DFT results

PBE0-D3(BJ)//ωB97X-D3(BJ) gives the reactant complex of the gas-phase insertion AlH(CH3)2 + SiHCl → Al(SiH2Cl)(CH3)2 (singlet) (remark: not checked against measurements) an enthalpy relative to the separated reactants at 298 K of -122.3 kJ/mol.

ωB97M-V//ωB97X-D3(BJ) gives the pre-reaction complex of the gas-phase ligand exchange CuI + AlH(CH<sub>3</sub>)<sub>2</sub> → CuH + Al(CH<sub>3</sub>)<sub>2</sub>I (multiplicity = 1) (remark: not checked against measurements) an enthalpy relative to the separated reactants at 298 K of -126.7 kJ/mol.

PBE0-D3(BJ)//ωB97X-D3(BJ) predicts that the pre-reaction complex of the gas-phase ligand exchange InH<sub>2</sub>F + BH<sub>3</sub> → InH<sub>3</sub> + BH<sub>2</sub>F (multiplicity = 1) (remark: not checked against measurements) has an enthalpy relative to the separated reactants at 298 K of -126.0 kJ/mol.

ωB97M-V//ωB97X-D3(BJ) gives the reactant complex of the gas-phase abstraction Pt(CH3)2(cod) + F → Pt(cyclo[CH2CH2CHCHCH2CHCHCH])(CH3)2 + HF (doublet; cod: 1,5-cyclooctadiene) (remark: not checked against measurements) an enthalpy relative to the separated reactants at 298 K of -186.9 kJ/mol.

r²SCAN-D4//ωB97X-D3(BJ) predicts that the pre-reaction complex of the gas-phase ligand exchange TaH<sub>3</sub>(CH<sub>3</sub>O)<sub>2</sub> + BH<sub>3</sub> → TaH<sub>4</sub>(CH<sub>3</sub>O) + BH<sub>2</sub>OCH<sub>3</sub> (multiplicity = 1) (remark: not checked against measurements) has an enthalpy relative to the separated reactants at 298 K of -185.8 kJ/mol.

PBE0-D3(BJ)//ωB97X-D3(BJ) gives the reactant-side complex (gas-phase protolysis, SnClF + HF → SnF<sub>2</sub> + HCl) (multiplicity = 1) (remark: not checked against measurements) an enthalpy relative to the separated reactants at 298 K of -35.2 kJ/mol.

ωB97M-V//ωB97X-D3(BJ) gives the product complex of the gas-phase abstraction In(CH3)3 + O → In(CH2)(CH3)2 + OH (triplet) (remark: not checked against measurements) an enthalpy relative to the separated reactants at 298 K of -142.8 kJ/mol.

ωB97M-V//ωB97X-D3(BJ) gives the pre-reactive complex of the abstraction WCl<sub>5</sub> + GeH<sub>3</sub> → WCl<sub>4</sub> + GeH<sub>3</sub>Cl in the gas phase (total spin 1) (remark: not checked against measurements; strong spin-orbit coupling is left out) an enthalpy relative to the separated reactants at 298 K of -17.4 kJ/mol.

ωB97M-V//ωB97X-D3(BJ) predicts that the reactant-side complex (gas-phase protolysis, ZrCl<sub>4</sub> + PH<sub>3</sub> → Zr(PH<sub>2</sub>)Cl<sub>3</sub> + HCl) (multiplicity = 1) (remark: not checked against measurements) has an enthalpy relative to the separated reactants at 298 K of -37.0 kJ/mol.

ωB97M-V//ωB97X-D3(BJ) gives the gas-phase adduct of GaF<sub>3</sub> with Si<sub>2</sub>Cl<sub>6</sub> preceding the silylation step that forms Ga(SiCl<sub>3</sub>)F<sub>2</sub> and SiCl<sub>3</sub>F (multiplicity = 1) (remark: not checked against measurements) an enthalpy relative to the separated reactants at 298 K of -50.6 kJ/mol.

r²SCAN-D4//ωB97X-D3(BJ) predicts that the product complex of the gas-phase protolysis Ni(CH2CHCH2)Cp + HBr → Ni(CH2CHCH2)Br + CpH (singlet) (remark: not checked against measurements) has an enthalpy relative to the separated reactants at 298 K of -53.6 kJ/mol.

PW6B95-D3(BJ)//ωB97X-D3(BJ) predicts that the reactant complex of the gas-phase ligand exchange Mo(CH2CHCH2)Cp(CO)2 + Al(CH3)2Cl → MoCpCl(CO)2 + Al(CH2CHCH2)(CH3)2 (multiplicity = 1) (remark: not checked against measurements) has an enthalpy relative to the separated reactants at 298 K of -68.5 kJ/mol.

r²SCAN-D4//ωB97X-D3(BJ) gives an intermediate of the gas-phase ligand exchange Ru(CH3)2Cl2 + Al(CH3)3 → Ru(CH3)3Cl + Al(CH3)2Cl (triplet, with both the old and the new bonds) (remark: not checked against measurements) an enthalpy relative to the separated reactants at 298 K of -91.1 kJ/mol.

ωB97M-V//ωB97X-D3(BJ) gives the pre-reaction complex of the gas-phase ligand exchange SiBr(CH<sub>3</sub>)<sub>3</sub> + Al(CH<sub>3</sub>)<sub>3</sub> → Si(CH<sub>3</sub>)<sub>4</sub> + Al(CH<sub>3</sub>)<sub>2</sub>Br (multiplicity = 1) (remark: not checked against measurements) an enthalpy relative to the separated reactants at 298 K of -35.7 kJ/mol.

PW6B95-D3(BJ)//ωB97X-D3(BJ) predicts that the product complex of the gas-phase protolysis Nb((CH3)3CN)(N(CH3)2)3 + H2O2 → Nb((CH3)3CN)(N(CH3)2)2(OOH) + HN(CH3)2 (multiplicity = 1) (remark: not checked against measurements) has an enthalpy relative to the separated reactants at 298 K of -121.8 kJ/mol.

r²SCAN-D4//ωB97X-D3(BJ) predicts that an intermediate of the gas-phase reaction Si(OCH3)3(CH2CH2CH3) + cyclo[NHSiH2NHSiH2] → Si(OCH3)2(CH2CH2CH3)(NHSiH2NHSiH2OCH3) (singlet, with both the old and the new bonds; second reactant: a molecular model of a silazane ring of two Si; surface modeled: silicon nitride) (remark: not checked against measurements; a structure keeps a stray imaginary mode) has an enthalpy relative to the separated reactants at 298 K of 10.3 kJ/mol.

PW6B95-D3(BJ)//ωB97X-D3(BJ) predicts that the product complex of the gas-phase ligand exchange SiH2I2 + Al(C2H5)3 → SiH2ICH2CH3 + Al(C2H5)2I (singlet) (remark: not checked against measurements) has an enthalpy relative to the separated reactants at 298 K of -153.7 kJ/mol.

PW6B95-D3(BJ)//ωB97X-D3(BJ) gives the reactant complex of the gas-phase abstraction Rh(Me-amd)(CO)2 + CH3 → Rh(CH3NC(CH3)NCH2)(CO)2 + CH4 (doublet; Me-amd: N,N'-dimethylacetamidinate) (remark: not checked against measurements) an enthalpy relative to the separated reactants at 298 K of 6.3 kJ/mol.

r²SCAN-D4//ωB97X-D3(BJ) predicts that the reactant complex of the gas-phase protolysis Mo((CH3)3CN)2Cl2 + N2H4 → Mo((CH3)3CN)2(NH2NH)Cl + HCl (singlet) (remark: not checked against measurements) has an enthalpy relative to the separated reactants at 298 K of -76.8 kJ/mol.

PBE0-D3(BJ)//ωB97X-D3(BJ) gives the product complex of the gas-phase protolysis Sn(N(CH3)2)4 + HCl → Sn(N(CH3)2)3Cl + HN(CH3)2 (singlet) (remark: not checked against measurements) an enthalpy relative to the separated reactants at 298 K of -131.0 kJ/mol.

PBE0-D3(BJ)//ωB97X-D3(BJ) predicts that the reactant complex of the gas-phase reaction Ru(cyclo[CHCHCHCHN])(EtCp) + Si(OH)3(Si(OH)3) → Ru(Si(OH)3)(EtCp) + Si(OH)3(cyclo[NCHCHCHCH]) (singlet; second reactant: a molecular model of an oxygen vacancy, which is an Si-Si bond; surface modeled: silica) (remark: not checked against measurements) has an enthalpy relative to the separated reactants at 298 K of -59.5 kJ/mol.

r²SCAN-D4//ωB97X-D3(BJ) gives the product complex of the gas-phase reaction Mo((CH3)3CN)2(N(CH3)2)2 + SiH3OH → Mo((CH3)3CN)2(N(CH3)2)(OSiH3) + HN(CH3)2 (singlet; second reactant: a molecular model of a lone silanol, in its smallest model; surface modeled: silica) (remark: not checked against measurements) an enthalpy relative to the separated reactants at 298 K of -81.8 kJ/mol.

ωB97M-V//ωB97X-D3(BJ) predicts that the product complex of the gas-phase ligand exchange SnCl4 + Al(N(CH3)2)3 → Sn(N(CH3)2)Cl3 + Al(N(CH3)2)2Cl (singlet) (remark: not checked against measurements) has an enthalpy relative to the separated reactants at 298 K of -198.5 kJ/mol.

PBE0-D3(BJ)//ωB97X-D3(BJ) predicts that the reactant complex of the gas-phase abstraction Ni(tmeda)Cl2 + NH2 → Ni(CH3N(CH2)CH2CH2N(CH3)CH3)Cl2 + NH3 (doublet; tmeda: tetramethylethylenediamine) (remark: not checked against measurements; spin-contaminated) has an enthalpy relative to the separated reactants at 298 K of -75.3 kJ/mol.